compound  space group  functional  bulk modulus [GPa]
rhombohedral ordered AlP0.8Sb0.2  R3m  PET-MAD-S 1.6 (machine-learned potential)  73